Calculated properties

When NaLaScNbO₆ (R3) is calculated with DD-PBE0, the theoretical band gap is 6.22 eV.